DFT results

Q: What does transition-state theory on r2SCAN+rVV10 give for a single zinc adatom at an A-type step, with its square microfacet, on Ag(111) (remark: this method missed its lab check on barriers)?
A: The edge-diffusion jump rate per path along the base of the step at 25 °C is 2.4e+07 s⁻¹, the edge-diffusion jump rate per path along the base of the step at 100 °C is 2.7e+08 s⁻¹, the edge-diffusion jump rate per path along the base of the step at 250 °C is 4.2e+09 s⁻¹ and the edge-diffusion jump rate per path along the base of the step at 400 °C is 1.9e+10 s⁻¹.

Q: What does transition-state theory on RPBE with PBEsol's prefactor give for one Au adatom at the triangular-microfaceted B step of the Ti(0001) surface (remark: the same calculation in r2SCAN+rVV10 missed its lab check on barriers)?
A: The edge-diffusion jump rate per path along the base of the step at 25 °C is 2.3e+08 s⁻¹, the edge-diffusion jump rate per path along the base of the step at 100 °C is 1.2e+09 s⁻¹, the edge-diffusion jump rate per path along the base of the step at 250 °C is 8.4e+09 s⁻¹ and the edge-diffusion jump rate per path along the base of the step at 400 °C is 2.5e+10 s⁻¹.

Task: estimate the transition-state theory on PBEsol result for Cu adatom at a close-packed V(110) step (remark: the same calculation in r2SCAN+rVV10 missed its lab check on barriers).
Answer: edge-diffusion jump rate per path along the base of the step at 25 °C 6.3e+07 s⁻¹, edge-diffusion jump rate per path along the base of the step at 100 °C 5.3e+08 s⁻¹, edge-diffusion jump rate per path along the base of the step at 250 °C 5.9e+09 s⁻¹ and edge-diffusion jump rate per path along the base of the step at 400 °C 2.3e+10 s⁻¹

Q: What does transition-state theory on PBEsol give for one Pt adatom at the triangular-microfaceted B step of the Zr(0001) surface (remark: the same calculation in r2SCAN+rVV10 missed its lab check on barriers; only a scale, as the barrier is under 3 kT)?
A: The edge-diffusion jump rate per path along the base of the step at 250 °C is 7.8e+10 s⁻¹ and the edge-diffusion jump rate per path along the base of the step at 400 °C is 1.5e+11 s⁻¹.

Q: What does transition-state theory on RPBE with r2SCAN+rVV10's prefactor give for a single Zr adatom at a B step (with a triangular microfacet) of Al(111) (remark: the same calculation in r2SCAN+rVV10 missed its lab check on barriers; the adatom is metastable, as it's lower once it enters or rearranges the surface; the prefactor is assumed, and may be tenfold off)?
A: The edge-diffusion jump rate per path along the base of the step at 25 °C is 3.4e+09 s⁻¹, the edge-diffusion jump rate per path along the base of the step at 100 °C is 1.2e+10 s⁻¹ and the edge-diffusion jump rate per path along the base of the step at 250 °C is 5.3e+10 s⁻¹.

Task: estimate the transition-state theory on RPBE with PBEsol's prefactor result for a single nickel adatom at an A-type step, with its square microfacet, on Rh(111) (remark: the same calculation in r2SCAN+rVV10 missed its lab check on barriers).
Answer: edge-diffusion jump rate per path along the base of the step at 25 °C 2000 s⁻¹, edge-diffusion jump rate per path along the base of the step at 100 °C 160000 s⁻¹, edge-diffusion jump rate per path along the base of the step at 250 °C 2.4e+07 s⁻¹ and edge-diffusion jump rate per path along the base of the step at 400 °C 3.9e+08 s⁻¹

Q: What does transition-state theory on r2SCAN+rVV10 with PBEsol's prefactor give for one Au adatom at the triangular-microfaceted B step of the Pt(111) surface (remark: this method missed its lab check on barriers; the slab's magnetism may be an artefact)?
A: The edge-diffusion jump rate per path along the base of the step at 25 °C is 38000 s⁻¹, the edge-diffusion jump rate per path along the base of the step at 100 °C is 1.3e+06 s⁻¹, the edge-diffusion jump rate per path along the base of the step at 250 °C is 7.2e+07 s⁻¹ and the edge-diffusion jump rate per path along the base of the step at 400 °C is 6.7e+08 s⁻¹.

Q: What does transition-state theory on RPBE with r2SCAN+rVV10's prefactor give for one Sn adatom at the triangular-microfaceted B step of the Zn(0001) surface (remark: the same calculation in r2SCAN+rVV10 missed its lab check on barriers; only a scale, as the barrier is under 3 kT)?
A: The edge-diffusion jump rate per path along the base of the step at 400 °C is 7.6e+10 s⁻¹.